Simulation summary

Li2NbO6Ta (space group No. 146), V_Nb× defect, supercell size: 40 atoms | rVV10 | net spin moment of the cell 5 μB | largest spin moment on one atom 0.797 μB
KLi6NaO8Pb2 (space group No. 1), Pb_Li× defect (site 6 of 6), supercell size: 36 atoms | r²SCAN | mean outward shift of the defect site's first shell of neighbours 0.276 Å | largest shift of a host atom 0.510 Å
Mo2S3Se (space group No. 8), 2D slab, 1 ML | rev-vdW-DF2 (remark: doubtful) | ionization potential 6.17 eV
Al3AuLa (space group No. 107), Al_Au× defect, 25-atom host supercell, chemical potentials taken from the elemental phases | GGA-PBEsol | formation energy 1.38 eV
Ni3Pt (space group No. 12) | optB88-vdW | magnetic moment 0.57 μB/atom [observed: Ni0.75Pt0.25 (alloy): saturation moment per atom = 0.44 μB]
magnesium oxide (MgO), V_O× defect, Mg-rich limit, 32-atom supercell | GGA-PBE | formation energy 1.24 eV
As2BaCoCu (space group No. 119), (100) face, thickness t = 8.3 Å | GGA-PBE | mean distance to the nearest neighbour 2.529 Å | distance between the film's outermost nuclei 6.766 Å | shortest distance between two atoms 2.266 Å
K4IrO4 (space group I4/m), (100) surface, 11.7 Å film | GGA-PBEsol | calculated band gap 0.15 eV
CdPbSSe (space group No. 186), (10-10) face, thickness t = 3.6 Å | GGA-PBE | ionization potential 5.11 eV
Mo3B2 (space group P4/mbm), neutral B interstitial, 30-atom cell, B-rich | r2SCAN+D3(BJ) | formation energy 3.09 eV
CdMgO4Zn2 (space group No. 156) | GGA-PBE | elastic constant C13 82.64 GPa | elastic constant C33 191.2 GPa | elastic constant C44 30.08 GPa | Poisson's ratio (Hill average) 0.357 | longitudinal speed of sound in a polycrystal 5.568 km/s | transverse speed of sound in a polycrystal 2.623 km/s
Ge4SiSn3 (space group No. 215) | SevenNet-0 (machine-learned potential) | energy of mixing from SiGe and SnGe in the F-43m structure 17.73 meV/atom
Cd2GeLi4O8Si (space group No. 6) | GGA-PBE | calculated band gap 2.76 eV
Cs2O6BrCl (space group Cm), (010) surface, 9.6 Å film | PBE+D4 | calculated smallest direct gap 4.191 eV
cubic strontium fluoride (space group No. 225), (111) face, thickness t = 10.2 Å | GGA-PBE | ionization potential 7.66 eV [observed: SrF2 (Fm-3m): ionisation energy = 10.96 eV (printed as work function, counted from valence band top)]
PbZnSeTe (space group R3m), neutral Se vacancy, 28-atom cell, from the pure elements | PET-MAD-S 1.6+D3(BJ) (machine-learned potential) | formation energy 1.96 eV